Computed values

Calculations on the (001) surface of TiCoAl in Cmcm (8.0 Å film) with r2SCAN yield a surface energy per unit area of 2.14 J/m2.
Calculations on the (11-20) surface of CaAu2AgAl2 in P-3m1, trigonal (6.6 Å thin film) with MACE-MPA-0 (machine-learned potential) yield a surface energy per unit area of 0.89 J/m2.